Simulation summary

| formula | symmetry | system | method | remark | result |
|---|---|---|---|---|---|
| rutile GeO2 | P42/mnm | Zr migration by the vacancy mechanism, path: the lowest for long-range travel along one line, on Ge's site, paired with a vacancy of Ge, charge -4 | r2SCAN | a rival form or path lies close; not checked against measurements | pressure derivative of the migration barrier, dE_m/dP 1.1 Å³; biaxial strain sensitivity of the activation energy for migration, (001) plane, tension positive 110 meV/%; minimum strain derivative of the migration barrier over orientations, uniaxial stress along [100] (tensile strain positive) -24 meV/%; largest (most positive) strain coefficient of the migration energy among orientations, under uniaxial tension along [100] 82 meV/% |
| the reaction Rh(C2H4)(Cp)* → Rh(C2H4)* + (Cp)* on Rh(100) | - | - | harmonic transition-state theory on r2SCAN+rVV10//rev-vdW-DF2 | the same calculation in rev-vdW-DF2 missed its lab check on barriers; a bond is so stretched that an adsorbate may be little more than its pieces; a pose with a barely broken bond is lower; the barrier may be far too high, as the path may not begin at the reactant's lowest pose | 200 °C forward rate constant, log10(k/s⁻¹) 3.9; 300 °C forward rate constant, log10(k/s⁻¹) 5.6; 400 °C forward rate constant, log10(k/s⁻¹) 6.8 |
| amorphous Ga-Zn mixed oxide with a molar Ga-to-Zn ratio of 5:1 | - | Ga atom (bonded to 4 O; 2.71 Å from the defect) at an O vacancy (charge +2; the missing O was bonded to 3 Ga; nearest metals Ga at 2.0 Å, Ga at 2.1 Å, Ga at 2.7 Å, Ga at 2.7 Å and Zn at 3.2 Å) | r2SCAN | such values missed their lab check; a learned potential made the glass | C_Q(⁷¹Ga) -27.0 MHz; EFG asymmetry parameter η 0.23 |
| Si0.5Ge0.5(100)-(2×1), with one H on each dimer atom | - | etch step (*Si)Ge(OH)3 + H2O(g) + H2O(g) → *SiH + Ge(OH)4(g) + H2O(g) (H2O breaking the last Ge-Si back bond, with a second H2O as the proton's relay; once the site has reacted with 2 H2O), at the Ge that starts bonded to O at 1.78, O at 1.79, O at 1.80 and Si at 2.40 Å, whose 2.40 Å bond breaks, 1.22 nm² cell | r2SCAN+rVV10 | one random arrangement of the alloy | zero-point vibrational energy (ZPVE) correction to the coadsorption energy of the two unreacted molecules 0.20 eV |
| biaxially strained (+1.5%) clean Si(001)-(2×1) | - | reaction Ge2H6(g) → GeH3* + GeH3* (dissociative adsorption; the two halves go to facing atoms of two dimer rows) at whichever two nearby dimer atoms give the lowest path (bare Si and bare Si), 2.44 nm² supercell | HSE06-D3(BJ)//r2SCAN+rVV10 | not checked against measurements | energy of adsorption before reaction, with negative values for bound states -0.90 eV |
| reaction Al(hfac)* → Al* + hfac* on Al-terminated θ-CuAl2(001) precovered with 8.2 F per nm² | - | 1.83 nm² cell, hfac: hexafluoroacetylacetonate | rev-vdW-DF2 | the barrier may be too high, as the path starts above the reactants' lowest state; the surface itself rearranges; the layer rearranges into a higher form than its reference, and a lower one may exist; may include a further rebuilding of the surface | Al-C separation at the saddle point for the dissociating bond 2.21 angstrom; magnitude of the imaginary vibrational wavenumber at the saddle point, slab kept rigid 42 1/cm; net charge on the adsorbate at the saddle point (Bader partitioning) -2.71 e; zero-point energy contribution to the forward activation barrier -0.10 eV |
| PtSSe (Se-Pt-S from the bottom) on ZrS2 bilayer midway between AbC AcB and AbC BaC stacking | - | stacking written from the bottom layer up, anion sites capitalized, lattice mismatch fully accommodated by strain | HSE06-D3(BJ) on r2SCAN+rVV10 geometries | not checked against measurements; sensitive to the layer spacing, which this method didn't relax | relative stacking energy (AbC AcB set to zero) 32.47 meV per unit cell |
| Ru(0001), with a quarter layer of O in hcp hollows (2×2) | - | surface Ru atom (bonded to 9 Ru, and to I of the adsorbate; 1.2 Å below the adsorbate-free surface's top heavy atom) beside intact adsorbed HI, coverage 0.99 per nm² | r2SCAN ΔSCF on r2SCAN+rVV10 geometries | its lab check passed, but had no case like this; at best metastable, as a reacted form is lower | Ru 3d5/2 BE (vs. EF, one-point calibration to experiment) 279.59 eV; ΔBE(Ru 3d5/2) vs. the substrate peak -0.41 eV; Ru 3d5/2 core-level shift excluding final-state screening, relative to the same line of the substrate -0.40 eV; screening component of the substrate-referenced ruthenium 3d5/2 binding-energy shift -0.01 eV |
| wurtzite AlN | P63mc | Re on Al's site, net spin 0 μB at charge 0 and 1 μB at charge -1, in a metastable form at charge -1 | HISS | such values missed their lab check | vertical emission energy for radiative capture of an electron by the defect in charge state 0 0.73 eV; E_opt (vertical), electron photoionization to the conduction band from charge -1 2.31 eV; vertical luminescence energy for valence-band hole capture, initial defect charge -1 4.30 eV; vertical valence-band-to-defect transition energy, initial charge 0 5.89 eV |
| cubic InAs | F-43m | In-site W, +1 charge state with 2 unpaired e⁻, excluding scattering by free carriers | r2SCAN + T-matrix and Boltzmann transport | this method missed its lab check on dopants that give free carriers; the defect's scattering is probably a little low; leaves out scattering by the defect's spin or reorientation; the host's gap nearly or wholly closes in this functional | lattice thermal conductivity at 300 K for a defect concentration of 1 × 10¹⁷ cm⁻³ 24.2 W/(m K); lattice thermal conductivity at 300 K for a defect concentration of 1 × 10¹⁸ cm⁻³ 24.1 W/(m K); κph (T = 300 K, n_def = 1 × 10¹⁹ cm⁻³) 23.2 W/(m K); κph (T = 300 K, N_def = 1 × 10²⁰ cm⁻³) 18.0 W/(m K); lattice thermal conductivity at 300 K for a defect concentration of 1 × 10²¹ cm⁻³ 8.75 W/(m K) |
| the reaction HCHO* → CH2* + O* on Mo(110) precovered with 1.7 C6H6 per nm² | - | 1.75 nm² cell | harmonic transition-state theory on rev-vdW-DF2 | this method missed its lab check on clean surfaces' barriers; any barrier to entering the layer is left out | log10 of the reactive sticking coefficient at 300 °C, neglecting site blocking by the layer 0.0 |
| NiAl | Pm-3m | Re diffusion by exchange with a vacancy, Al-site substitutional–vacancy pair, vacancy also on the Al site | RPBE on r2SCAN geometries | not checked against measurements; in the lowest pair an atom of Ni has filled the Al vacancy and left its own site empty | Eb(solute–vacancy), with Eb > 0 for attraction 0.30 eV |
| β-Si3N4(0001) with 6.0 NH2/nm² and 6.0 NH/nm² | - | band of the rock of NH2 bonded to Si (the higher in wavenumber of 2 such; 2 modes per cell) at the reacting site after the step N-H* + MoCl5 → N-MoCl4* + HCl, 1.5 nm² surface cell | PBEsol | such values missed their lab check in r2SCAN+rVV10; other bonds also changed, which the equation doesn't show; the product may have lower forms | intensity-weighted mean harmonic frequency 887 1/cm |
| C-doped Au Σ5 (310)[001] symmetric tilt grain boundary (fcc) | - | 0.54 nm² per solute atom | r2SCAN | not checked against measurements; may depend strongly on the coverage | free surface segregation energy E_seg (bulk Au interstitial reference, most stable site on either fracture surface, exothermic negative) -1.34 eV |
| the gas-phase addition WOF4 + BCl3 → W(BCl2O)ClF4 | - | - | ωB97X-D3(BJ) | - | entropy of activation at 298 K and 1 bar (singlet pathway, from separated reactants) -161.4 J/(mol K); zero-point energy of the singlet transition state relative to the separated reactants 1.0 kJ mol⁻¹ |
| GaN(0001), with three Cl for every four top Ga atoms | - | reaction Ga(CF3COO)* + Cl* + CF3COOH(g) → Ga(CF3COO)2* + HCl(g) at a top Ga atom (originally bonded to 3 N and 2 Cl), 1.05 nm² cell | ωB97M-V//r2SCAN+rVV10 | not checked against measurements; a state may be metastable; the polar slab has an unscreened field | ΔE of ligand uptake 3.52 eV |
| ZrSiO4 | I4_1/amd | defect pair of Si-site P and a Si-site vacancy, charge 0, spin 1/2, about Cs symmetry, nucleus: Zr with 8 O at 2.11 to 2.27 Å, 4.83 Å from the atom with the most spin | HSE06 | the isotropic part lacks core polarization | ⁹¹Zr dipolar hyperfine term T (A∥ = a_iso + 2T) 0.02 MHz |
| additional C atom in a-W4N | - | mean of the supercells, without zero-point correction | r2SCAN | not checked against measurements; the glass itself settled at a site, which makes this unsure; a cell of the glass isn't fully settled; the settled glass's own saddles weren't calculated, which makes the barrier unsure; a most stable site has a host atom moved to another place, and a lower one may have been missed; for H in metallic glasses such barriers are mostly above the measured ones; a learned potential made the glass | diffusivity activation energy (Ea) 2.41 eV |
| aqueous etching of the Si-Si bond of an edge SiHF-Si on a ten-atom silicon cage capped with H (a cluster model of a (100) silicon face) by neutral HF with H3O⁺ | - | with 3 extra water molecules treated explicitly, 1 mol L⁻¹ preassembled etchant, via an associative pathway | ωB97M-V/SMD//B3LYP-D4 | this method missed its lab check; B3LYP-D4 and ωB97M-V disagree, so the saddle may be misplaced | Gibbs energy of activation at 25 °C taken as the largest increase from the reactants or any preceding minimum 99.8 kJ mol⁻¹; log10 of the per-bond transition state theory rate in s⁻¹ at 25 °C with 1 M preformed etchant complex -4.7 |
| α-Al2O3 | - | Al-site Au, charge 0, spin 1, about C3 symmetry, nucleus: O with 3 Al at 1.82 to 1.95 Å and 1 Au at 2.06 Å, 2.06 Å from the atom with the most spin, mean of 3 alike | r2SCAN on HSE06 geometries | - | quadrupolar coupling constant χ of oxygen-17 -3.68 MHz; Voronoi spin population of the atom 0.160 electrons |
| Pt(111)/amorphous ZrO2/Pt(111) stack | - | O atom (bonded to 3 Zr at 2.04 to 2.16 Å; 4.5 Å into the amorphous ZrO2 from the electrode's outer plane) in a stack | PBEsol ΔSCF on r2SCAN geometries | atoms' shifts narrowly missed their lab check; one small model of the interface; the oxide's binding energies are probably too high | Fermi-level-referenced O 1s binding energy (calibrated with one measured line) 529.46 eV |
| Pca2₁ Hf0.5Zr0.5O2 with 12.5% Ti on the cation sites | - | film orientation (001), biaxial strain -2%, one Hf14Zr14Ti4O64 SQS, switching path: uniform, via tetragonal | HSE06 on r2SCAN+rVV10 geometries | not checked against measurements | energy barrier to polarisation reversal, ΔEb 67.8 meV per formula unit |
| OsAl | Pm-3m | Ga diffusion by exchange with a vacancy, Al-site substitutional–vacancy pair, vacancy also on the Al site | RPBE on r2SCAN geometries | not checked against measurements; in the lowest pair an atom of Os has filled the Al vacancy and left its own site empty | Eb(solute–vacancy), with Eb > 0 for attraction 0.20 eV |
| bare MgO(100) surface | - | ordered monolayer of the phosphonic acid C4H11O3P (R-PO(OH)2 → RPO3H* + H*, R = butyl, H* on a surface anion), areal density 3.79 nm⁻², 1-molecule supercell | r2SCAN+rVV10 on rev-vdW-DF2 geometries | this kind of calculation missed its lab check; such changes were mostly too negative | coating-induced vacuum level shift without band bending 1.12 eV |